Computed values

| Formula | System | Method | Remark | Result |
|---|---|---|---|---|
| the reaction Ru(CH2CHCHCH2)(CO)3* → Ru(CH2CHCHCH2)(CO)2* + CO* on Ru(0001) | - | RPBE//rev-vdW-DF2 | a ligand is bound by another atom than usual | ETS − EIS, with the adsorbed reactant as initial state 0.67 eV |
| the reaction SiH4* → SiH3* + H* on Ni/Si-terminated NiSi(111) precovered with 6.9 Cl per nm² | 1.16 nm² cell | rev-vdW-DF2 | this method missed its lab check on clean surfaces' barriers | ETS − EIS, with the adsorbed reactant as initial state 0.38 eV |
| CH3CHCH2N(CH3)CH3* dissociating to CH3N(CH3)CH2CHCH2* + H* on Al/Cu-terminated θ-CuAl2(101) | - | optB88-vdW//rev-vdW-DF2 | the same calculation in rev-vdW-DF2 missed its lab check | ETS − EIS, with the adsorbed reactant as initial state 1.53 eV |
| reaction Ir(MeCp)(cod)* → Ir(cyclo[CCH2CH2CHCHCH2CH2CH])(MeCp)* + H* on Ir(111) precovered with 3.7 NH per nm² | 1.61 nm² cell, cod: 1,5-cyclooctadiene | rev-vdW-DF2 | this method missed its lab check on clean surfaces' barriers; the layer has a lower arrangement that the search missed; the search may have missed a lower arrangement of the layer | ETS − EIS, with the adsorbed reactant as initial state 1.04 eV |
| surface reaction HCO_ads → CH_ads + O_ads on HfN(100), Hf/N termination | - | optB88-vdW//rev-vdW-DF2 | the same calculation in rev-vdW-DF2 missed its lab check | ETS − EIS, with the adsorbed reactant as initial state 1.35 eV |
| reaction Al(CH3CH(CH2)CH3)2(dmap)* → Al(CH3CH(CH2)CH3)(dmap)* + CH3CH(CH2)CH3* on Al-terminated NiAl(100) | dmap: 1-dimethylamino-2-propoxide | optB88-vdW//rev-vdW-DF2 | the same calculation in rev-vdW-DF2 missed its lab check | ETS − EIS, with the adsorbed reactant as initial state 0.46 eV; ETS relative to the gas-phase reactant -2.36 eV |
| the reaction Co(Me-amd)2* → Co(Me-amd)* + Me-amd* on Si-terminated CoSi2(111) precovered with 8.1 Cl per nm² | 1.49 nm² cell, Me-amd: N,N'-dimethylacetamidinate | r²SCAN+rVV10//rev-vdW-DF2 | the same calculation in rev-vdW-DF2 missed its lab check on clean surfaces' barriers; the surface itself rearranges; includes a transfer of charge that depends on the cell, and is probably overstated; the layer rearranges into a higher form than its reference, and a lower one may exist; only an estimate, as no saddle converged; may be bound too weakly, as this method favours another spin | ETS − EIS, with the adsorbed reactant as initial state 3.09 eV |
| reaction Si3H8* → SiH3SiHSiH3* + H* on Si-terminated IrSi(011) (axes b < a < c) precovered with 2.5 CH2CHCH2 per nm² | periodic surface cell of 1.57 square nanometres | r²SCAN+rVV10//rev-vdW-DF2 | the same calculation in rev-vdW-DF2 missed its lab check on clean surfaces' barriers; it may split as it lands; the layer rearranges into a higher form than its reference, and a lower one may exist | ETS − EIS, with the adsorbed reactant as initial state 0.81 eV |
| reaction Co(Me-amd)2* → Co(CH3NC(CH3)NCH2)(Me-amd)* + H* on Co/Si-terminated CoSi(100) precovered with 6.4 Cl per nm² | 1.56 nm² cell, Me-amd: N,N'-dimethylacetamidinate | r²SCAN+rVV10//rev-vdW-DF2 | the same calculation in rev-vdW-DF2 missed its lab check on clean surfaces' barriers; the energy of spin polarization is rev-vdW-DF2's; the barrier may be far too high, as the path may not begin at the reactant's lowest pose; the surface itself rearranges; the layer rearranges into a higher form than its reference, and a lower one may exist; the barrier may be too low, as DFT didn't follow the whole path; the slab's lower magnetic state isn't used; may be bound too weakly, as this method favours another spin | ETS − EIS, with the adsorbed reactant as initial state 1.03 eV |
| the reaction Mo((CH3)3CN)2(N(CH3)2)2* → Mo((CH3)3CN)2(N(CH3)2)* + N(CH3)2* on Mo(321) precovered with 5.4 Al per nm² | 1.67 nm² cell | optB88-vdW//rev-vdW-DF2 | the same calculation in rev-vdW-DF2 missed its lab check on clean surfaces' barriers | ETS − EIS, with the adsorbed reactant as initial state 0.11 eV; ETS relative to the gas-phase reactant -2.93 eV; change in transition-state energy from the clean surface, with both energies relative to the gas 1.45 eV |
| reaction Al(Me-amd)Cl* → AlCl* + Me-amd* on Al-terminated Ni2Al3(10-11) | Me-amd: N,N'-dimethylacetamidinate | optB88-vdW//rev-vdW-DF2 | the same calculation in rev-vdW-DF2 missed its lab check | ETS − EIS, with the adsorbed reactant as initial state 0.81 eV |
| dissociation of adsorbed SiHCl3 into adsorbed SiCl3 and H on I-covered, Si-terminated tetragonal MoSi2(112) (5.6 I nm⁻²) | periodic surface cell of 1.24 square nanometres | RPBE//rev-vdW-DF2 | the surface itself rearranges; the barrier may be too high, as the path starts above the reactants' lowest state; the layer rearranges into a higher form than its reference, and a lower one may exist; the search may have missed a lower arrangement of the layer; the reactant is unbound in this method, so this means little | ETS − EIS, with the adsorbed reactant as initial state 3.43 eV |
| CH2F2(a) → CHF2(a) + H(a) on the Rh(100) facet | - | optB88-vdW//rev-vdW-DF2 | the same calculation in rev-vdW-DF2 missed its lab check | ETS − EIS, with the adsorbed reactant as initial state 0.62 eV; ETS relative to the gas-phase reactant 0.33 eV |
| surface reaction SiH3CH3(a) → SiH2CH3(a) + H(a) on the Si termination of NbSi2(10-12) in the presence of 13.7 preadsorbed Si atoms per nm² | periodic surface cell of 1.53 square nanometres | rev-vdW-DF2 | this method missed its lab check on clean surfaces' barriers; the layer has a lower arrangement that the search missed | ETS − EIS, with the adsorbed reactant as initial state 0.65 eV; ETS − E(separately adsorbed products) 1.47 eV; ETS relative to the gas-phase reactant 0.28 eV |
| the reaction Sc(MeCp)3* → Sc(cyclo[C(CH2)CHCHCHCH])(MeCp)2* + H* on Al/Sc-terminated Al3Sc(111) precovered with 2.0 (MeCp) per nm² | 2.03 nm² cell | r²SCAN+rVV10//rev-vdW-DF2 | the same calculation in rev-vdW-DF2 missed its lab check on clean surfaces' barriers; the surface itself rearranges | ETS − EIS, with the adsorbed reactant as initial state 1.05 eV; change in transition-state energy from the clean surface, with both energies relative to the gas 0.38 eV |
| the reaction Ru(Me-amd)(CO)* → Ru(Me-amd)* + CO* on Al/Ru-terminated RuAl(110) | Me-amd: N,N'-dimethylacetamidinate | optB88-vdW//rev-vdW-DF2 | the same calculation in rev-vdW-DF2 missed its lab check | ETS − EIS, with the adsorbed reactant as initial state 0.55 eV |